tantalum tungsten molybdenum nitride TaWMoN3 (P3, No. 143), substitutional Sb on the Mo site (Sb_Mo), 1 out of 6 | SOGGA (remark: doubtful: it includes the strain energy of another functional's geometry) | substitution energy: 3.4 eV